{"formula": "amorphous indium gallium zinc oxide (In:Ga:Zn = 2:3:1 in atomic ratio) with interstitial hydrogen", "case": "174-atom sample no. 2", "xc": "HSE06 (relaxed in HSE06) + transition-state theory with r2SCAN prefactors", "remark": "a learned potential made the glass; the activation energy is too high, to judge by measurements", "Arrhenius pre-exponential of the diffusivity as log10(D_0 in cm²/s), q = +1, T = 100–400 °C": -1.6}
{"formula": "Ge(110), with one H on each top Ge atom", "case": "etch step Cl2(g) → Cl (on a further H) + Cl (on the site's own Ge and its neighbour Ge), with the surface's Ge-Ge (the named bond) and Ge-Ge and Ge-H parted, which frees HCl (the first reaction of Cl2 near the Ge-Ge back bond of (*Ge)(*GeH)GeCl2; once the site has reacted with 1 HCl), 1.36 nm² cell", "xc": "RPBE//r2SCAN+rVV10", "remark": "not checked against measurements", "ΔE_ads before reaction (negative if bound) [eV]": 0.08, "reaction energy with the separated reactants as the zero of energy [eV]": -1.48}
{"formula": "polar orthorhombic (Pca21) Hf0.5Zr0.5O2", "case": "clamped to the polar phase's (101) plane at -2% biaxial strain, in its own lowest orientation, one quasi-random Hf16Zr16O64 cell", "xc": "r2SCAN+rVV10", "effective coordination number of hafnium": 6.8, "average bond length of Hf [Å]": 2.119, "effective coordination number of zirconium": 6.8, "average bond length of Zr [Å]": 2.131, "effective coordination number of oxygen": 3.4, "average bond length of O [Å]": 2.123}
{"formula": "NiSi(010) (clean surface, Pnma indexing, b = shortest axis)", "case": "C atom (bonded to O and Cr; one of 5 alike) of intact adsorbed Cr(CO)6, coverage 0.89 per nm²", "xc": "r2SCAN ΔSCF on r2SCAN+rVV10 geometries", "remark": "not checked against measurements; the thin slab distorts; the surface is metastable, as it has a lower form; at best metastable, as a reacted form is lower", "initial-state part of the C 1s shift (relative to C bonded to O and Cr in gaseous Cr(CO)6, after adding the adsorbate-free surface's work function) [eV]": -0.46}
{"formula": "NH3 adsorbate on Ir(211) predosed with 1.6 hfac per square nanometre", "case": "1.82 nm² cell, hfac: hexafluoroacetylacetonate", "xc": "r2SCAN+rVV10//rev-vdW-DF2", "remark": "the same calculation in rev-vdW-DF2 missed its lab check on clean surfaces", "chemisorption or physisorption energy (negative if bound) [eV]": -1.97}
{"formula": "hydroxylated wurtzite ZnO(0001), with 5.6 bridging OH per nm²", "case": "ordered monolayer of the aminosilane C14H16F17NSi (O-H* + R-SiMe2(NMe2) → O-SiMe2R* + HNMe2, R = 1H,1H,2H,2H-perfluorodecyl), 2.22 molecules per nm², 2 per cell", "xc": "rev-vdW-DF2", "remark": "the polar slab has an unscreened field", "number of gauche defects in the chains [per cell]": 0, "average number of bonds between adsorbate and surface, N_b [per molecule]": 1, "average Si–O bond length (molecule–surface) [Å]": 1.65}
{"formula": "tungsten(IV) selenide", "case": "W recoil, 2H polytype, bonded to 6 Se, 150-atom cell at 0 K, at r2SCAN+rVV10's lattice, kicked about 3° off [10-10], 65° from pointing at a bonded neighbour, on a line that passes 1.5 Å from the W atom 2.9 Å ahead, one trajectory after a recoil of 29.7 eV", "xc": "r2SCAN molecular dynamics", "ΔE_pot at 97.07 fs (relative to the pristine crystal) [eV]": 18.72, "ΔE_pot at 145.83 fs (relative to the pristine crystal) [eV]": 24.88, "ΔE_pot at 212.35 fs (relative to the pristine crystal) [eV]": 22.82, "ΔE_pot at 317.51 fs (relative to the pristine crystal) [eV]": 17.27, "ΔE_pot at 469.41 fs (relative to the pristine crystal) [eV]": 18.83, "ΔE_pot at 707.26 fs (relative to the pristine crystal) [eV]": 18.76}
{"formula": "Bi_Zr substitutional defect in amorphous Ru50Zr50", "case": "mean over sites", "xc": "r2SCAN", "remark": "this method missed its lab check; a learned potential made the glass; only 1 site gave a value; sites were chosen for an easy hop of the host's atom", "excess activation energy of vacancy-mediated hopping over Zr's own (hop barrier difference less vacancy binding) [eV]": -0.45}
{"formula": "VN/Al0.86B0.14N/VN stack in short circuit ((0001)-oriented wurtzite film, V-terminated (111) electrodes)", "case": "8 cation planes thick, ordered alloy with zigzag chains of the rarer cation, rock-salt VN strained to fit the film, single domain", "xc": "PBEsol with a finer k-mesh on r2SCAN+rVV10 geometries", "remark": "the same calculation in HSE06 missed its lab check; an interface reacted; sensitive to spin", "E_C − E_F at the interface that the polarisation points away from [eV]": 1.84, "Φ_n (P pointing toward the interface) [eV]": 2.05, "hole barrier Φ_h at the interface with negative bound polarization charge [eV]": 2.58, "hole barrier height for polarization directed toward the interface [eV]": 2.38}
{"formula": "niobium(III) nitride", "sg": "P-6m2", "case": "Ir at the N position, rich limits set by the pure elements or spontaneous vacancies, ignoring other compounds", "xc": "optB86b-vdW on r2SCAN geometries", "remark": "not checked against measurements", "solution energy of Ir under Nb-rich conditions, relative to bulk Ir [eV]": 6.82, "solution energy of Ir under N-rich conditions, relative to bulk Ir [eV]": 9.49}
{"formula": "ordered Hf0.5Zr0.5O2", "sg": "Pc", "case": "W at the Hf position next to N at the O position, an ordered alloy, in its lowest form at each charge", "xc": "DD-r2SCAN", "remark": "not checked against measurements", "defect relaxation volume in charge state +1 at E_F = E_VBM [Å^3]": -2.8, "ΔV_rel (q = +1, E_F = E_C) [Å^3]": -0.7, "biaxial strain coefficient of the formation energy ((001) plane, tensile strain positive) in charge state +1, Fermi energy at the valence-band maximum [meV/%]": 41, "strain sensitivity of the charged-state formation energy at the VBM, q = +1, uniaxial tensile stress along [100], signed per unit tensile strain [meV/%]": -26}
{"formula": "lone Bi adatom on the hydroxylated α-Al2O3(0001) surface at a bridging-OH density of 15.3 nm⁻²", "case": "unreacted with the surface", "xc": "rev-vdW-DF2", "remark": "the same calculation in r2SCAN+rVV10 missed its lab check", "atomic binding energy to the surface, referenced to the atom in vacuum (positive if bound) [eV]": 0.52}
{"formula": "gas-phase dissociative ionization e⁻ + Sn(NMe2) → Sn + NMe2⁺ (rearranged) + 2 e⁻", "xc": "r2SCAN-D4//ωB97X-D3(BJ)", "remark": "not checked against measurements; an atom's spin-orbit lowering may be too small", "0 K thermochemical threshold energy [eV]": 8.43}
{"formula": "Si DB (three C back bonds) with the DB atom replaced by As near the interface of SiO2 on the (0001) and (000-1) faces of 4H-SiC", "case": "0.8 Å into the 4H-SiC from interface 1, the Si face, (0001), of 4H-SiC against SiO2", "xc": "HSE06", "remark": "one site in one model; this method missed its lab check", "+1/0 trap level above the valence band edge of 4H-SiC [eV]": 0.40}
{"formula": "reaction Ru(CH2CHCHCH2)(PhEt)* → Ru(CH2CHCHCH2)* + PhEt* on Ru(0001) precovered with 10.1 H per nm²", "case": "1.59 nm² cell, PhEt: ethylbenzene", "xc": "rev-vdW-DF2", "remark": "this method missed its lab check on clean surfaces' barriers; an adsorbate's ring lies on the surface, and has nearly left its metal; the search may have missed a lower arrangement of the layer", "energy barrier for the surface reaction from the adsorbed initial state [eV]": 0.18}
{"formula": "α-cristobalite SiO2(101) with 4.9 single silanols per nm²", "case": "band of the O-H stretch of weakly hydrogen-bonded OH bonded to Si (one mode per cell) at the reacting site after the step O-SiMe3* + GaMe3 → O-GaMe2* + SiMe4 (earlier: SiMe3(NMe2) binds at O-H and loses NMe2 as HNMe2), 1.6 nm² cell", "xc": "PBEsol", "remark": "not checked against measurements; the product may have lower forms; rough, from few k-points", "absolute IR intensity A per cell (E ∥ surface, both directions summed) [km/mol]": 15}
{"formula": "pristine TiN (100) facet", "case": "C atom (in C12H29N3Ta; bonded to 3 H and C; one of 7 alike) of the adsorbed product of the step Ta(NtBu)(NEt2)3 → Ta(NtBu)(NEt2)2* + NEt2*, coverage 0.86 per nm²", "xc": "r2SCAN on r2SCAN+rVV10 geometries", "remark": "the product may have lower forms", "Bader atomic charge q(C) in the electronic ground state [e]": 0.00, "spread of initial-state C 1s binding-energy shifts over like sites (maximum minus minimum) [eV]": 0.36}
{"formula": "Br-doped ZnSe (F-43m, 6.9×10²⁰ cm⁻³, 3.12% of Se sites substituted)", "case": "periodic array of neutral dopants, at the undoped r2SCAN lattice, no spin-orbit coupling", "xc": "TASK on r2SCAN geometries", "remark": "the same calculation in HSE06 missed its lab check", "theoretical energy gap change of the dopant-free host with an equal number of excess electrons in a homogeneous neutralizing background [eV]": -0.043}
{"formula": "Si3Ge (P-4m2) with Be on 2.08% of the Si sites (7.5×10²⁰ cm⁻³)", "case": "ordered alloy, periodic array of neutral dopants, site beside 2 Si and 2 Ge, at the undoped r2SCAN lattice, site symmetry mm2", "xc": "r2SCAN", "remark": "not checked against measurements; another form is close in energy, and other methods may prefer it", "change in Fermi level penetration into the valence band caused by the spin–orbit interaction (undoped host, rigid-band model, matched hole concentration) [eV]": 0.037}
{"formula": "amorphous oxide with a metal composition of In:Ga:Zn = 4:1:1", "case": "O atom (of a hydroxyl; neighbours In at 2.14 Å (which has 5 O), In at 2.30 Å (5 O), In at 2.34 Å (5 O); H at 0.991 Å; 0.99 Å from the defect) at an O vacancy holding two H (charge +2; as one H on metal and a hydroxyl; the missing O was bonded to 4 In; nearest metals In at 2.1 Å, In at 2.3 Å, In at 2.5 Å, In at 2.6 Å and Ga at 3.3 Å)", "xc": "r2SCAN ΔSCF", "remark": "a learned potential made the glass; without the cell's charged background, about 0.2 eV higher per unit of positive charge", "oxygen 1s core-level binding energy minus its mean value in the film without defects [eV]": 1.75}
{"formula": "the aqueous cleavage of the Si-Ge bond of SiH(GeH3)(OH)-GeH3 (a cluster model of SiGe) by HF2⁻ with NH4⁺", "case": "3 further explicit waters, etchant at 1 mol/L, its parts already together, associative path", "xc": "LC-ωPBE-D3(BJ)/SMD//B3LYP-D4", "remark": "this method missed its lab check; the change with temperature is unreliable; ωB97M-V's barriers for Ge and SiGe are far above those from measured etch rates", "log10 of the pseudo-first-order Eyring rate constant per bond in s⁻¹ at 80 °C and 1 mol/L preassociated etchant": 0.4}
{"formula": "amorphous indium zinc oxide with an atomic In:Zn ratio of 1:1", "case": "Zn atom (with a share of the trapped electrons; neighbours O at 1.93, 2.04 and 2.14 Å; nearest metal In at 2.77 Å; 3.76 Å from the defect) at interstitial H (charge -1; as a hydroxyl; nearest metals Zn at 2.5 Å, Zn at 2.7 Å, In at 2.8 Å, In at 2.8 Å and In at 3.0 Å)", "xc": "LAK ΔSCF on r2SCAN geometries", "remark": "not checked against measurements; a learned potential made the glass; it may ionize in a larger cell; metals trap two of the electrons, and in HSE06 such forms are almost never as stable as charge +1; without the cell's charged background, about 0.2 eV higher per unit of positive charge", "zinc 2p core-level binding energy minus its mean value in the film without defects [eV]": 0.35}
{"formula": "complex of WOF4 with atomic hydrogen that precedes the gas-phase abstraction yielding WOF3 and HF", "case": "doublet", "xc": "ωB97X-D3(BJ)", "entropy difference ΔS vs. free reactants (298 K, 1 bar) [J/(mol K)]": -49.8}
{"formula": "GaN(0001) with three Cl for every four top Ga atoms", "case": "etch step *GaCl2 + *N + HF(g) + H2O(g) → *GaCl2-F + *N-H + H2O(g), where F is shared with Ga (HF splitting its H-F bond over GaCl2 and N, with H2O as the proton's relay), 1.05 nm² cell", "xc": "r2SCAN+rVV10", "remark": "not checked against measurements; other bonds change too; the polar slab has an unscreened field", "initial-state coadsorption energy E_coads for both molecules (negative values indicate binding) [eV]": -1.72}